First-principles data

Compound, System, Method, Mo-Br distance (breaking bond) [Å], Mo-Br Mayer bond order (breaking bond), H-O distance (breaking bond) [Å], H-O Mayer bond order (breaking bond), Mo-O distance (forming bond) [Å], Mo-O Mayer bond order (forming bond)
MoBr4 + CH3OH → Mo(CH3O)Br3 + HBr protolysis transition state in the gas phase, triplet path, ωB97X-D3(BJ), 2.74, 0.53, 1.39, 0.21, 1.92, 0.78